Calculated properties

At the r²SCAN+rVV10 level, amorphous Sn0.8In0.12W0.08O2.02 (remark: a learned potential made the glass; this method failed its lab check; its conductivities tend to be low) shows a Allen-Feldman thermal conductivity (600 K) of 0.886 W/(m K).
At the r²SCAN+rVV10 level, amorphous Hf56Zr44 oxide (remark: a learned potential made the glass; this method failed its lab check; its conductivities tend to be low) shows a Allen-Feldman thermal conductivity (600 K) of 1.06 W/(m K).
According to r²SCAN+rVV10, amorphous B-H-N (27 at.% H and 27 at.% N, balance B, mass density 2.363 g cm⁻³) (remark: a learned potential made the glass; the glass is under strong stress; this method failed its lab check; its conductivities tend to be low) has a Allen-Feldman thermal conductivity (600 K) of 2.08 W/(m K).
At the r²SCAN+rVV10 level, amorphous Si70La25Zr5 oxide (remark: a learned potential made the glass; this method failed its lab check; its conductivities tend to be low) shows a Allen-Feldman thermal conductivity (600 K) of 0.810 W/(m K).
At the r²SCAN+rVV10 level, an amorphous solid of 75.0% PbO, 25.0% Ga2O3 by moles (remark: a learned potential made the glass; this method failed its lab check; its conductivities tend to be low) shows a Allen-Feldman thermal conductivity (600 K) of 0.391 W/(m K).
At the r²SCAN+rVV10 level, amorphous B-H-N (32 at.% H and 31 at.% N, balance B, mass density 2.618 g cm⁻³) (remark: a learned potential made the glass; the glass is under strong stress; this method failed its lab check; its conductivities tend to be low) shows a Allen-Feldman thermal conductivity (600 K) of 2.48 W/(m K).
At the r²SCAN+rVV10 level, amorphous Nb0.58Si0.35Ti0.07O2.29 (remark: a learned potential made the glass; this method failed its lab check; its conductivities tend to be low) shows a Allen-Feldman thermal conductivity (600 K) of 0.858 W/(m K).
According to r²SCAN+rVV10, amorphous Al0.89Nb0.11O1.61 (remark: a learned potential made the glass; this method failed its lab check; its conductivities tend to be low) has a Allen-Feldman thermal conductivity (600 K) of 1.70 W/(m K).
At the r²SCAN+rVV10 level, amorphous As0.45Se0.38S0.17 (remark: a learned potential made the glass; this method failed its lab check; its conductivities tend to be low) shows a Allen-Feldman thermal conductivity (100 K) of 0.138 W/(m K), a Allen-Feldman thermal conductivity (150 K) of 0.147 W/(m K), a Allen-Feldman thermal conductivity (200 K) of 0.151 W/(m K), a Allen-Feldman thermal conductivity (250 K) of 0.153 W/(m K), a Allen-Feldman thermal conductivity (400 K) of 0.155 W/(m K) and a Allen-Feldman thermal conductivity (500 K) of 0.156 W/(m K).
According to r²SCAN+rVV10, amorphous Si–B–C (20 at.% Si, 72 at.% B and 8 at.% C, mass density 2.234 g cm⁻³) (remark: a learned potential made the glass; this method failed its lab check; its conductivities tend to be low) has a Allen-Feldman thermal conductivity (100 K) of 0.421 W/(m K), a Allen-Feldman thermal conductivity (150 K) of 0.653 W/(m K), a Allen-Feldman thermal conductivity (200 K) of 0.823 W/(m K), a Allen-Feldman thermal conductivity (250 K) of 0.943 W/(m K), a Allen-Feldman thermal conductivity (400 K) of 1.14 W/(m K) and a Allen-Feldman thermal conductivity (500 K) of 1.20 W/(m K).
According to r²SCAN+rVV10, amorphous Si–C (17 at.% Si and 83 at.% C, mass density 2.499 g cm⁻³) (remark: a learned potential made the glass; this method failed its lab check; its conductivities tend to be low) has a Allen-Feldman thermal conductivity (100 K) of 0.430 W/(m K), a Allen-Feldman thermal conductivity (150 K) of 0.723 W/(m K), a Allen-Feldman thermal conductivity (200 K) of 0.973 W/(m K), a Allen-Feldman thermal conductivity (250 K) of 1.17 W/(m K), a Allen-Feldman thermal conductivity (400 K) of 1.56 W/(m K) and a Allen-Feldman thermal conductivity (500 K) of 1.69 W/(m K).
At the r²SCAN+rVV10 level, amorphous Al56Hf44 oxynitride with 50% N (remark: a learned potential made the glass; this method failed its lab check; its conductivities tend to be low) shows a Allen-Feldman thermal conductivity (600 K) of 0.988 W/(m K).
At the r²SCAN+rVV10 level, amorphous zirconium hafnium oxynitride (Hf/(Zr+Hf) = 0.27, N/(N+O) = 0.49) (remark: a learned potential made the glass; this method failed its lab check; its conductivities tend to be low) shows a Allen-Feldman thermal conductivity (600 K) of 1.06 W/(m K).
According to r²SCAN+rVV10, amorphous Al68Mg22Si10 oxide (remark: a learned potential made the glass; this method failed its lab check; its conductivities tend to be low) has a Allen-Feldman thermal conductivity (100 K) of 0.561 W/(m K), a Allen-Feldman thermal conductivity (150 K) of 0.881 W/(m K), a Allen-Feldman thermal conductivity (200 K) of 1.12 W/(m K), a Allen-Feldman thermal conductivity (250 K) of 1.30 W/(m K), a Allen-Feldman thermal conductivity (400 K) of 1.58 W/(m K) and a Allen-Feldman thermal conductivity (500 K) of 1.68 W/(m K).
At the r²SCAN+rVV10 level, amorphous C35B30N24Si11 at 2.765 g/cm³ (remark: a learned potential made the glass; this method failed its lab check; its conductivities tend to be low) shows a Allen-Feldman thermal conductivity (600 K) of 2.21 W/(m K).
At the r²SCAN+rVV10 level, amorphous Ge0.19Te0.73Se0.08 (remark: a learned potential made the glass; this method failed its lab check; its conductivities tend to be low) shows a Allen-Feldman thermal conductivity (100 K) of 0.115 W/(m K), a Allen-Feldman thermal conductivity (150 K) of 0.118 W/(m K), a Allen-Feldman thermal conductivity (200 K) of 0.120 W/(m K), a Allen-Feldman thermal conductivity (250 K) of 0.120 W/(m K), a Allen-Feldman thermal conductivity (400 K) of 0.121 W/(m K) and a Allen-Feldman thermal conductivity (500 K) of 0.121 W/(m K).